Compound & Case & Method & Remark & Ionization potential (IP) [eV] \\
\hline
indium lead fluoride (In$_2$PbF$_4$) & neutral vacant Pb site ($\mathrm{Va_{Pb}}$) in a sheet, simulation box of 28 atoms & HISS & doubtful & 5.56 \\